{"formula": "bare (0001)-oriented slab of hexagonal La2O3", "case": "surface O atom (bonded to 4 La; 1.1 Å below the adsorbate-free surface's top heavy atom) beside reacted SiH2I2 (split into H2ISi (on La and O) and I (on La)), adsorption density 0.83 nm⁻²", "xc": "r2SCAN+rVV10", "remark": "other products may be lower", "distance from O to its nearest bonded La neighbour [angstrom]": 2.35, "max. O-La bond distance [angstrom]": 2.42}
{"formula": "amorphous In-Ga-Zn oxide (In:Ga:Zn = 1:1:2)", "case": "In atom (with a share of the trapped electrons; neighbours O at 2.10, 2.19, 2.20 and 2.30 Å; nearest metal Zn at 2.87 Å; 1.86 Å from the defect) at an O vacancy (charge 0; the missing O was bonded to 1 In, 1 Ga and 2 Zn; nearest metals Zn at 1.8 Å, In at 1.9 Å, Zn at 1.9 Å, Ga at 2.5 Å and Zn at 3.4 Å)", "xc": "LAK ΔSCF on r2SCAN geometries", "remark": "not checked against measurements; a learned potential made the glass", "In 3d chemical shift in binding energy, referenced to the average of all In sites in the defect-free film [eV]": -0.03}
{"formula": "hafnium zirconate", "sg": "Pc, monoclinic", "case": "Sr_Hf–W_Hf center, polar orthorhombic phase, Hf and Zr in alternate (001) planes, charge -2, spin 1, about C1 symmetry, nucleus: Hf with 7 O at 2.04 to 2.25 Å, 3.49 Å from the atom with the most spin", "xc": "HSE", "remark": "hardly checked against measurements for such a metal; the isotropic part lacks core polarization", "¹⁷⁷Hf isotropic hyperfine parameter a_iso [MHz]": 6.79, "axial part (A∥ − A_iso)/2 of the ¹⁷⁷Hf hyperfine tensor [MHz]": 0.35}
{"formula": "SiF3–OSiH3 + H2O (aqueous Si–O cleavage, SiO2 cluster model)", "case": "etchant at 1 mol/L, no additional explicit waters, associative path", "xc": "r2SCAN-D4/SMD//B3LYP-D4", "remark": "this method missed its lab check; the change with temperature is unreliable", "log10 of the per-bond transition state theory rate in s⁻¹ at 80 °C in pure H2O": -3.1, "log10 of the per-bond transition state theory rate in s⁻¹ at 160 °C in pure H2O": -1.0}
{"formula": "one W adatom on the Al(111) surface biaxially compressed by 1.5%", "xc": "r2SCAN+rVV10", "remark": "not checked against measurements; the adatom is metastable, as it's lower once it enters or rearranges the surface", "surface migration energy by the hopping mechanism, easiest direction [eV]": 0.121, "exchange diffusion barrier with a surface atom [eV]": 0.551}
{"formula": "C5H5N on a pristine InAs(110) surface", "case": "molecular adsorption, coverage 0.64 nm⁻²", "xc": "ωB97M-V//r2SCAN+rVV10", "remark": "the same calculation in r2SCAN+rVV10 missed its lab check", "adsorption energy, defined as E(adsorbate/surface) − E(surface) − E(free adsorbate) [eV]": -1.30}
{"formula": "a Ge vacancy near the interface of SiO2 on Si0.75Ge0.25(110) strained to Si", "case": "2.8 Å into the Si0.75Ge0.25 from interface 1, at a site bonded to 4 Si", "xc": "HSE", "remark": "one site in one model; a metastable level; the defect moves or rebonds away from this site; a nearby site is lower; a lower state of another sort isn't counted; its rebonding leaves an atom further out short of a bond; not converged with the cell's size; this method missed its lab check; includes rebonding", "vertical charge transition level above the Si0.75Ge0.25 VBM (charge -3 → -2) [eV]": 0.95, "configuration coordinate displacement ΔQ for the -2/-3 transition [amu^½ Å]": 14.4}
{"formula": "rutile germanium(IV) oxide", "sg": "P42/mnm, tetragonal", "case": "vanadium replacing germanium, charge -1, spin 1, about D2h symmetry, nucleus: V with 6 O at 1.97 Å, part of the defect and with the most spin", "xc": "HSE", "Voronoi spin population of the atom [electrons]": 1.821, "N_s↑ − N_s↓ in the atom's PAW sphere [electrons]": 0.011, "N_p↑ − N_p↓ in the atom's PAW sphere [electrons]": 0.015, "d contribution to the site's PAW-sphere spin magnetisation [electrons]": 1.808}
{"formula": "monoclinic HfO2(001) surface after amination, with 3.8 bridging NH2 per nm² and 3.8 bridging OH per nm²", "case": "band of the bend of OH bonded to two Hf (the higher in wavenumber of 2 such; one mode per cell) at the reacting site after the step N-H* + SiMe3(NMe2) → N-SiMe3* + HNMe2, lateral cell size 1.1 nm²", "xc": "GGA-PBEsol", "remark": "such values missed their lab check in r2SCAN+rVV10; the product may have lower forms", "ν̃_harm [cm^-1]": 1222}
{"formula": "the reaction Al(CH3)2Cl* → Al(CH3)2* + Cl* on Al-terminated Al3Ti(110) precovered with 8.6 Br per nm²", "case": "1.4 nm² cell", "xc": "harmonic transition-state theory on rev-vdW-DF2", "remark": "this method missed its lab check on clean surfaces' barriers; the layer has a lower arrangement that the search missed; the surface itself rearranges; counts from the reactant's rearranged layer; the top may be too high, as its layer is in a higher form than the reactant's; may include a further rebuilding of the surface; may be too fast, as any rise to the separated fragments isn't counted", "log10 of the reactive sticking probability at 300 °C, assuming no blocking by the layer": -15.8}
{"formula": "bare, unpassivated (100) MgO", "case": "C atom (bonded to O and Co; one of 2 alike) of intact adsorbed CoCp(CO)2, adsorption density 0.71 nm⁻²", "xc": "r2SCAN on r2SCAN+rVV10 geometries", "C Bader charge (ground state) [e]": 0.96}
{"formula": "amorphous gallium zinc oxide with an atomic Ga:Zn ratio of 5:1", "case": "O atom (bonded to 3 Ga; 2.62 Å from the defect) at interstitial H (charge -1; as H on metal; nearest metals Ga at 1.5 Å, Ga at 2.5 Å, Ga at 2.8 Å, Ga at 2.9 Å and Ga at 2.9 Å)", "xc": "LAK on r2SCAN geometries", "remark": "such values missed their lab check; a learned potential made the glass; usually not the lowest form at this charge; includes a lasting rearrangement of the glass", "¹⁷O quadrupole coupling constant (C_Q) [MHz]": 3.88}
{"formula": "nitrogen substituting for oxygen near the interface of amorphous Al2O3 on amorphous InGaZnO4", "case": "5.2 Å deep in the a-Al2O3 layer measured from interface 2, bonded to 3 Al", "xc": "r²SCAN", "remark": "one site in one model; includes a wider rearrangement of the stack; not converged with the cell's size; an unsure charge correction; the same calculation in HSE06 missed its lab check", "U_eff (q = +2) [eV]": 0.28}
{"formula": "protonolysis reaction Sn(CH3)Cl3(g) + HCl(g) → SnCl4(g) + CH4(g)", "xc": "ωB97M-V//ωB97X-D3(BJ)", "remark": "this method missed its lab check on activation energies", "enthalpic barrier at 298 K from infinitely separated reactants along the singlet reaction path [kJ mol⁻¹]": 146.8}
{"formula": "Hf–O bond-breaking reaction of the HfO2 model cluster Hf(OH)3-OHf(OH)3 with HO2⁻ (O–O bond retained) in water", "case": "3 additional explicit waters, etchant concentration 1 mol/L, via initial coordination of the entering group to the metal", "xc": "ωB97M-V/SMD//B3LYP-D4", "remark": "this method missed its lab check; includes the metal's uptake of water; the metal may hold too few waters; forms with a further bridge, which can be much lower, were left out", "electronic energy of TS3 (H transfer) relative to the separated reactants [kJ mol⁻¹]": -227.9}
{"formula": "rhodium monosilicide", "sg": "Pnma, orthorhombic", "case": "osmium diffusing by the vacancy mechanism, Rh sublattice, paired with V_Rh, lattice parameters b < a < c, rich limits at the elemental references or the onset of spontaneous vacancy formation, other compounds not considered", "xc": "RPBE on r2SCAN geometries", "remark": "the same calculation in r2SCAN missed its lab check; diffusion in real samples may be far faster", "E_a for diffusion, equilibrium c_v, Rh-rich [eV]": 5.53, "E_a for diffusion, equilibrium c_v, Si-rich [eV]": 3.95}